{"formula": "Rb2PtBr4", "sg": "P4/mmm", "xc": "HSE06", "calculated min. direct gap [eV]": 2.89}